Computed values

| crystal | symmetry | case | measured | theory | result |
|---|---|---|---|---|---|
| MgMn(OH)6 | R3 | - | - | r2SCAN+rVV10 | magnetic moment per atom 0.0 μB per atom |
| orthorhombic NaV$_{2}$O$_{4}$ | Cmcm | - | - | r2SCAN | maximum local magnetic moment 1.08 Bohr magnetons; μ$_{0M}$ 0.00 T; E(lowest non-FM order) − E(FM) -39 meV per magnetic atom |
| hexagonal Co$_{4}$NiPt | P$\bar{6}$ | double counting: fixed, kelvin: 600 | - | PBEsol+DMFT at 600 K with a fixed double counting, paramagnetic | calculated paramagnetic-phase band gap from dynamical mean-field theory 0.0 eV; mass enhancement m*/m from DFT+DMFT 2.3; coefficient of the T-linear electronic heat capacity per formula unit in DMFT 112.3 mJ/(mol K²); max. long-lived local moment m$_{z}$ (DMFT, PM phase) 1.0 Bohr magnetons; largest DMFT instantaneous local moment m$_{inst}$ along the spin quantisation axis 1.68 Bohr magnetons |
| hexagonal Lu$_{5}$CuPb$_{3}$ | P6$_{3}$/mcm | - | - | r2SCAN | magnetic moment per atom 0.0 μB per atom |
| LiAlSi2O6 | C2/c | no spin | LiAlSi2O6 (keatite type, P41212): Young's modulus 118 GPa (ceramic); LiAlSi2O6 (spodumene, C2/c): shear modulus 72 GPa (single crystal, 298 K, isotropic average) | r2SCAN | elastic shear modulus 85 GPa; elastic modulus (E) 215 GPa |
| CLi3Mn | P3m1 | - | - | r2SCAN | formation energy per atom 0.1 eV/atom |
| tetragonal Na$_{2}$MgGeTe$_{4}$ | I$\bar{4}$2m | - | - | r2SCAN+rVV10 | atomic volume 29 Å^3/atom |
| MnRhIr2Si2 | Pm | - | - | r2SCAN | atomic volume 14 Å^3/atom |
| rhombohedral MnVF$_{6}$ | R$\bar{3}$ | - | - | r2SCANh | maximum local magnetic moment 4.20 Bohr magnetons; μ$_{0M}$ 0.00 T; E(lowest non-FM order) − E(FM) -2 meV per magnetic atom |
| CsN3 | C2/m | - | - | r2SCAN | magnetic moment per atom 0.0 μB per atom |
| Mn3PtN | P4/nmm | - | - | HSE06 | calculated band-gap energy 0.0 eV |
| triclinic VIBr$_{2}$ | P$\bar{1}$ | - | - | r2SCAN+U+rVV10 | magnetic moment per atom 0.0 μB per atom |
| orthorhombic IrSbS | Pca2$_{1}$ | - | - | HSE06 | calculated E$_{g}$ (direct) 2.34 eV |
| orthorhombic ZrIr | Pnma | - | - | r2SCAN | crystallographic density D$_{x}$ 12.82 g/cc; energy relative to the most stable decomposition products 19 meV per atom; energy of cohesion 7.36 eV/atom; total density of states (TDOS) at E$_{F}$ 0.51 per eV per atom |
| Na2NiTcO4 | P2/m | - | - | r2SCAN+U | crystallographic density D$_{x}$ 5.16 g/cc; energy relative to the most stable decomposition products 5 meV per atom |
| half-Heusler TaRuSb | - | - | - | PBE | atomic volume 20 Å^3/atom |
| Ca2HfTe4 | Cmmm | - | - | r2SCAN+rVV10 | crystallographic density D$_{x}$ 5.36 g/cc; energy relative to the most stable decomposition products 60 meV per atom; energy of cohesion 4.48 eV/atom |
| tetragonal LiSi | P4/mmm | - | LiSi (I41/a): density 1.852 g/cm³ | r2SCAN | crystallographic density D$_{x}$ 2.12 g/cc; energy relative to the most stable decomposition products 65 meV per atom; energy of cohesion 3.26 eV/atom; total density of states (TDOS) at E$_{F}$ 0.24 per eV per atom |
| monoclinic S$_{6}$Cl$_{2}$ | C2 | - | - | r2SCAN+D4 | magnetic moment per atom 0.0 μB per atom |
| triclinic Pd$_{3}$BrCl$_{5}$ | P$\bar{1}$ | - | - | r2SCAN+rVV10 | atomic volume 23 Å^3/atom |
| orthorhombic Ag$_{2}$PdCl$_{6}$ | Pnnm | - | - | HSE06 | calculated band-gap energy 0.8 eV |
| hexagonal KNbSe$_{2}$ | P6$_{3}$/mmc | - | - | HSE06 | calculated band-gap energy 1.2 eV |
| Tl3SbTeSe2 | Cm | - | - | evGW0 from r2SCAN | minimum vertical QP gap in eigenvalue-only self-consistent GW with fixed W (evGW0) 1.66 eV |
| orthorhombic LiTlF$_{4}$ | P2$_{1}$2$_{1}$2 | - | - | PBE | formation energy per atom -2.2 eV/atom |
| tetragonal LiGaS$_{2}$ | I$\bar{4}$2d | - | - | r2SCAN | effective hole mass m$_{h}$* along the direction of largest mass 1.10 m_0; m*$_{DOS}$,h 0.97 m_0; energy separation to the next band at the valence band maximum 0.17 eV; minimum splitting between the top two valence bands near the VBM 0.10 eV |
| triclinic AgB$_{3}$S$_{5}$ | P1 | - | - | r2SCANh | calculated band-gap energy 2.6 eV |
| cubic perovskite SrNiO$_{3}$ | - | - | - | r2SCAN | maximum local magnetic moment 0.82 Bohr magnetons; μ$_{0M}$ 0.25 T; absolute value of the spin polarization at E$_{F}$ 76 %; E(lowest non-FM order) − E(FM) 38 meV per magnetic atom |
| tetragonal W$_{3}$P | I$\bar{4}$2m | - | - | PBE | atomic volume 15 Å^3/atom |
| monoclinic MgZnSi$_{2}$O$_{6}$ | C2/c | - | - | PBE | atomic volume 11 Å^3/atom |
| rhombohedral Li$_{2}$Rh$_{5}$Zn$_{2}$Ga | R$\bar{3}$m | - | - | r2SCAN | crystallographic density D$_{x}$ 9.37 g/cc; energy relative to the most stable decomposition products 40 meV per atom; energy of cohesion 4.00 eV/atom; total density of states (TDOS) at E$_{F}$ 0.73 per eV per atom |
| rhombohedral NaLiV$_{2}$Cl$_{6}$ | R3 | - | - | r2SCAN+U | magnetic moment per atom 0.0 μB per atom |
| orthorhombic LaRh$_{5}$Si$_{3}$ | Cmcm | - | - | r2SCAN | formation energy per atom -0.9 eV/atom |